Boltzmann equation in r2SCAN run on Mg3S2Se in Cc, no. 9 finished: ratio of the best direction's lattice thermal conductivity to the worst's at 300 K by the Boltzmann equation in r2SCAN = 1.22, lattice thermal conductivity in its worst direction at 300 K by the Boltzmann equation in r2SCAN = 12.11 W/(m K), mean width of the phonons, as a share of their frequency, at 300 K by the Boltzmann equation in r2SCAN = 0.68 %, mean lattice thermal conductivity at 300 K by the Boltzmann equation in r2SCAN = 13.43 W/(m K)
Boltzmann equation in r2SCAN run on FeSi-type OsSi in P2_13, no. 198 finished: ratio of the best direction's lattice thermal conductivity to the worst's at 300 K by the Boltzmann equation in r2SCAN = 1.00, lattice thermal conductivity in its worst direction at 300 K by the Boltzmann equation in r2SCAN = 18.04 W/(m K), mean width of the phonons, as a share of their frequency, in r2SCAN at 300 K = 0.5 %, mean lattice thermal conductivity at 300 K by the Boltzmann equation in r2SCAN = 18.04 W/(m K)
Boltzmann equation in r2SCAN run on CuGeAsS in R3m (remark: without scattering by electrons) finished: ratio of the best direction's lattice thermal conductivity to the worst's at 300 K by the Boltzmann equation in r2SCAN = 1.19, lattice thermal conductivity in its worst direction at 300 K by the Boltzmann equation in r2SCAN = 12.99 W/(m K), mean lattice thermal conductivity in r2SCAN at 300 K = 14.61 W/(m K)
Boltzmann equation in r2SCAN run on Cu2GaS3 in Cc (remark: without scattering by electrons; metallic, and in good metals electrons carry most of the heat; the lattice part leaves out scattering by electrons, so may be too high) finished: ratio of the best direction's lattice thermal conductivity to the worst's at 300 K by the Boltzmann equation in r2SCAN = 1.15, lattice thermal conductivity in its worst direction at 300 K by the Boltzmann equation in r2SCAN = 16.20 W/(m K), mean lattice thermal conductivity at 300 K by the Boltzmann equation in r2SCAN = 16.99 W/(m K)